Formula  System  Theory  Remark  Result
TiN(111) covered by a complete O layer continuing the N sublattice, with H on one third of the O atoms  reaction O-H* + Ru(EtCp)2 → O-Ru(EtCp)* + EtCpH (Ru(EtCp)2 = bis(ethylcyclopentadienyl)ruthenium) at a full inhibitor layer of 3-hexyne (bound by hexyne + H* → C6H11*; 3.1 per nm²), 1.62 nm² cell, gas at 10 Pa  transition-state theory on rev-vdW-DF2//r2SCAN+rVV10  not checked against measurements; from a constrained structure, not a true saddle; the final products' energy is unknown; with estimated vibrations  log10(r<sub>net</sub> / s⁻¹) per site at 150 °C, competing reactions neglected -59.2; log10(r<sub>net</sub> / s⁻¹) per site at 250 °C, competing reactions neglected -48.1; log10(r<sub>net</sub> / s⁻¹) per site at 350 °C, competing reactions neglected -40.5
amorphous HfO<sub>2</sub> with 6.7 OH per 100 Å² of surface  reaction Hf(NMe2)4 → HfC8H24N4(H)* (in which the surface's O-H bond parts, with what it took from the surface in brackets; Hf(NMe2)4 = tetrakis(dimethylamido)hafnium) at a full inhibitor layer of 1,2-ethanedithiol (bound by ethanedithiol + OH* → C2H5S2* + H2O; 3.3 per nm²), less one molecule per cell,, 1.19 nm² cell  r2SCAN+rVV10  not checked against measurements; from a constrained structure, not a true saddle; one patch of a glass that a learned potential made  E<sub>TS</sub> relative to the separated reactants -1.23 eV
amorphous SiO<sub>2</sub> with 4.1 OH per 100 Å² of surface  H2O adsorbed on a full inhibitor layer of (dimethylamino)dimethyl(octyl)silane (bound by SiMe2(nOct)(NMe2) + H* → SiC10H23* + C2H7N; 2.8 per nm²), 1.45 nm² cell  transition-state theory on optB88-vdW//r2SCAN+rVV10  r2SCAN+rVV10 missed its lab check on layers' densities and losses; one patch of a glass that a learned potential made; the reference surface relaxed to a lower form; the slab has a lower form  Arrhenius activation energy E<sub>a</sub>,des for desorption of the intact molecule, T = 250 °C 0.30 eV; lg(k<sub>des</sub>/s⁻¹), molecular desorption, T = 150 °C 11.4; lg(k<sub>des</sub>/s⁻¹), molecular desorption, T = 250 °C 12.1; lg(k<sub>des</sub>/s⁻¹), molecular desorption, T = 350 °C 12.5; lg(k<sub>des</sub>/s⁻¹), molecular desorption, T = 450 °C 12.8
clean tungsten (110) surface  HfCl4 adsorbed on a full inhibitor layer of (3-aminopropyl)triethoxysilane (bound by APTES → SiC7H18NO2* + C2H5O*; 1.3 per nm²), less one molecule per cell,, 1.48 nm² cell, gas at 10 Pa  transition-state theory on optB88-vdW//r2SCAN+rVV10  not checked against measurements; with estimated vibrations  log10 θ<sub>eq</sub> of the intact molecule at 250 °C, neglecting reactions 0.0